Simulation summary

crystal & symmetry & system & functional & remark & result & expt. \\
\hline
Cu16Cd7PdSi8Te8S24 & Cm & - & hybrid DFT (HSE06) & - & theoretical density 4.78 g/cm3; energy above the lowest-energy combination of other phases 63 meV atom⁻¹ & - \\
Heusler alloy TiRu$_2$Ge & - & - & DFT (r2SCAN) & - & theoretical density 9.73 g/cm3; energy above the lowest-energy combination of other phases -208 meV atom⁻¹; atomisation energy per atom 6.05 eV/atom & - \\
Al$_6$KCsO$_4$N$_4$(112) slab & I$\bar{4}$2d & - & r2SCAN+rVV10 & may be polar & surface energy per unit area 1.7 J/m² & - \\
BeSi4O9 & Ccc2 & - & hybrid DFT (HSE06) & - & theoretical direct band gap 7.77 eV & - \\
Sn$_2$Zn$_2$AsP$_3$ & C2 & - & hybrid DFT (HSE06) & - & theoretical direct band gap 1.40 eV; theoretical fundamental gap including spin–orbit effects 1.36 eV; theoretical density 4.75 g/cm3; energy above the lowest-energy combination of other phases 3 meV atom⁻¹ & - \\
Lu2Hf3 & P2/m & - & DFT (r2SCAN) & the magnetic order is undecided & total magnetic moment per atom 0.2 μB per atom & - \\
Cs3RbTaO4 & Ima2 & - & r2SCAN+rVV10 & - & average volume per atom 34 Å³/atom & - \\
NiFeHfTi2Mo17S39 & P1 & - & DFT (r2SCAN) & - & theoretical density 4.81 g/cm3; atomisation energy per atom 4.82 eV/atom; DOS at the Fermi level 0.17 per eV per atom & - \\
Hf$_3$ReOs$_2$N (hafnium rhenium osmium nitride) & Fd$\bar{3}$m & - & DFT (r2SCAN) & - & theoretical density 16.91 g/cm3; energy above the lowest-energy combination of other phases 67 meV atom⁻¹; atomisation energy per atom 7.74 eV/atom; DOS at the Fermi level 0.75 per eV per atom & - \\
Li-Pd-In compound Li$_2$Pd$_2$In & P$\bar{3}$m1 & - & r2SCAN+rVV10 & - & total magnetic moment per atom 0.0 μB per atom & - \\
Al4SiC4 & Pmmn & - & DFT (r2SCAN) & - & heat of formation -0.2 eV/atom & - \\
LaAsO4 & I41/amd & - & hybrid DFT (HSE06) & - & total magnetic moment per atom 0.0 μB per atom & - \\
Co2Ni3P3 & I-4m2 & - & DFT (r2SCAN) & - & average volume per atom 12 Å³/atom & - \\
Mg$_2$TlSn$_2$As$_5$ (magnesium thallium tin arsenide) & C2 & Ge incorporated on the Tl sublattice (Ge$_{\mathrm{Tl}}$) & the study of a defect (r2SCAN, against HSE06's band edges) & - & defect formation energy E$_f$ (E$_F$ at midgap, most favorable chemical potentials) -0.64 eV & - \\
Ti-Ru-Be compound Ti$_6$Ru$_7$Be & R$\bar{3}$ & - & DFT (r2SCAN) & - & heat of formation -0.7 eV/atom & - \\
NdCuO3 & Pbcm & (010) surface & DFT (r2SCAN) & - & surface energy per unit area 1.2 J/m² & - \\
La3TiSb5 & P63/mcm & compare: elements & RPBE & - & E$_g$ (RPBE) 0.00 eV & - \\
NbMoC (niobium molybdenum carbide) & P4/nmm & (110) surface plane, slab: large & RPBE & - & H adsorption energy (RPBE) -0.83 eV; S adsorption energy (RPBE) -2.87 eV; RPBE adsorption energy of H relative to that of S 2.04 eV & - \\
FeNi3 & Pmmn & - & DFT (r2SCAN) & - & weighted surface energy γ̄ (Wulff shape) 2.38 J/m²; flatness of the equilibrium crystal shape 1.01; elongation of the equilibrium crystal shape 1.03; ECS sphericity 0.95; formation energy of a 5 nm nanoparticle 0.111 eV/atom & - \\
Zn$_3$CoSe$_4$ (zinc cobalt selenide) & P$\bar{4}$m2 & - & DFT (r2SCAN) & - & theoretical energy gap 1.5 eV & - \\
Na2SrC3 & I4/mmm & - & DFT (r2SCAN) & - & theoretical density 3.03 g/cm3; energy above the lowest-energy combination of other phases 169 meV atom⁻¹; atomisation energy per atom 4.38 eV/atom & - \\
Ta$_6$Au$_2$C$_3$ (tantalum gold carbide) & P$\bar{3}$m1 & - & DFT (r2SCAN) & - & theoretical density 15.78 g/cm3; energy above the lowest-energy combination of other phases 31 meV atom⁻¹; atomisation energy per atom 7.53 eV/atom; DOS at the Fermi level 0.42 per eV per atom & - \\
MnScHf$_3$N$_5$ (manganese scandium hafnium nitride) & P3m1 & - & DFT (r2SCAN) & - & total magnetic moment per atom 0.0 μB per atom & - \\
CaBa$_2$O$_2$F$_2$ & I4/mmm & - & DFT (r2SCAN) & - & rigidity modulus 32 GPa; elastic modulus 84 GPa & - \\
Zr-Os-Al compound Zr$_2$OsAl$_3$ & P6$_3$/mmc & - & DFT (r2SCAN) & - & heat of formation -0.7 eV/atom & - \\
Al$_3$Cu$_2$Li$_3$Se$_6$I$_2$ & I$\bar{4}$3m & - & r2SCAN+rVV10 & - & theoretical energy gap 2.1 eV & - \\
Mn8Fe3H22 & P-43m & - & DFT (r2SCAN) & - & total magnetic moment per atom 0.0 μB per atom & - \\
manganese(II) arsenate (Mn$_3$(AsO$_4$)$_2$) & P4$_3$32 & (100) surface plane & DFT (r2SCAN) & may be polar & surface energy per unit area 0.7 J/m² & - \\
PbTlHf$_{12}$Ge$_4$C$_6$ & P3 & - & DFT (r2SCAN) & - & theoretical density 12.19 g/cm3; energy above the lowest-energy combination of other phases 89 meV atom⁻¹; atomisation energy per atom 6.72 eV/atom; DOS at the Fermi level 0.25 per eV per atom & - \\
silicon carbide (SiC) & P4$_2$/mnm & - & DFT (r2SCAN) & - & rigidity modulus 160 GPa; elastic modulus 383 GPa & SiC (6H, P63mc): Young's modulus = 470 GPa (single crystal, 298 K, indentation on basal plane; platelets with minor 4H, indentation elastic recovery); SiC (phase not stated): shear modulus = 181 GPa (sublimed, 3.157 g/cm3) \\
Zn$_{17}$Ti$_{15}$N$_{32}$ (zinc titanium nitride) & P1 & - & DFT (r2SCAN) & - & average volume per atom 12 Å³/atom & - \\
LiVO$_4$H$_2$ & P2$_1$ & - & hybrid DFT (HSE06) & - & theoretical energy gap 5.3 eV & - \\